Formula, Space group, Case, Method, Remark, Result
tetragonal Ta8Ru, "I4/mmm, No. 139", -, r²SCAN+SOC, doubtful: it includes the strain energy of another functional's geometry, formation energy per atom -0.15 eV per atom
orthorhombic Nb4Ag3AuIn4, "Imm2, No. 44", -, HSE06, -, calculated VBM–CBM gap 0.00 eV
monoclinic MnPt4Fe2Co3, "P2/m, No. 10", -, N12, doubtful: it includes the strain energy of another functional's geometry, MnPt4Co5–MnPt4Fe5 mixing energy (P4/m endmembers as reference) 2.713 meV/atom
rhombohedral ZnAlPS, "R3m, No. 160", -, PET-MAD-S 1.6+D3(BJ) (machine-learned potential), -, lowest optical phonon frequency at Γ (imaginary shown as negative) 88.88 cm^-1
monoclinic ordered CdS0.5Te0.5, "Pm, No. 6", "In_Cd center (site 4 of 6), 1/12 substitution", r2SCAN, -, unit cell dimension a 7.628 angstrom; lattice parameter b 4.408 angstrom; unit-cell parameter c 10.89 angstrom; mean distance between the dopant and its 4 nearest neighbours 2.777 angstrom; volume change per atom 1.210 %
cubic Nb4V3MoCr16, "P-43m, No. 215", -, PET-OMat-S (machine-learned potential), -, arithmetic mean of the Voigt and Reuss shear moduli 56.88 GPa; Hill-averaged Young's modulus 156.7 GPa; ω_max(Γ) of the simulation cell 410.9 cm^-1; NbVCr4–NbMoCr4 mixing energy (F-43m endmembers as reference) 0.905 meV/atom; VRH Poisson's ratio 0.377; longitudinal acoustic velocity (polycrystalline average) 6.196 km s⁻¹
CaPdIn2, Cmcm, "(001) surface, 3.9 Å film", r2SCAN, -, N(E) within ~0.2 eV of E_F 1.065 states/eV per atom
rhombohedral ordered Cd0.25Hg0.75Te, "R3m, No. 160", -, r2SCAN, -, unit cell dimension a 4.649 angstrom; unit-cell parameter c 45.46 angstrom; mass density 7.169 g/cm^3; average nearest-neighbour interatomic distance 2.843 angstrom; shortest nearest-neighbor distance 2.840 angstrom
fluorite-type FeSi2, -, -, PBEsol, -, N(E) within ~0.2 eV of E_F 0.856 states/eV per atom; Fermi velocity averaged over the Fermi surface 4.218 10⁵ m/s
monoclinic Au2Ag7Ga2, "C2/m, No. 12", "(010) slab, 8.0 Å thin film", PBEsol, doubtful, N(E) within ~0.2 eV of E_F 0.355 states/eV per atom
tetragonal Hf2RuSi2, "P4/mbm, No. 127", -, MACE-MPA-0 (machine-learned potential), -, formation energy per atom -0.87 eV per atom
monoclinic SbS2, "C2/m, No. 12", -, HSE06+D3, -, calculated VBM–CBM gap 1.81 eV
trigonal HfPt4Se10, "P-3m1, No. 164", "neutral v_Se center (site 1 of 5), 45-site supercell", rev-vdW-DF2, -, N(E) within ~0.4 eV of E_F 0.233 states/eV per atom
monoclinic Ba2SiTe4, "P21/m, No. 11", -, HSE06, -, bulk modulus 22 GPa
monoclinic ordered Hg0.4Zn0.6Te, "Cm, No. 8", -, HSEsol, -, calculated VBM–CBM gap 1.00 eV
Lu3Pd4, R-3, "Au substituting for Pd (site 2 of 3), 1 in 16", PET-MAD-S 1.6 (machine-learned potential), -, substitutional energy 0.22 eV